Calculated properties

| Crystal | Symmetry | System | Functional | Result |
|---|---|---|---|---|
| NiAs-type ScTe | P63/mmc | V substituting for Sc, under +1% of biaxial strain in the (0001) plane, 1 in 18 | r²SCAN | average DOS within approximately ±0.4 eV of the Fermi level 0.676 states/eV per atom; spin polarisation of the electronic states near the Fermi level 3.76 %; M$_{tot}$ per cell 2.87 Bohr magnetons; maximum atom-resolved spin moment 2.552 Bohr magnetons |
| CoFe | - | thin (110)-oriented layer, about 12 Å thick | GGA-PBEsol | WF 4.95 eV |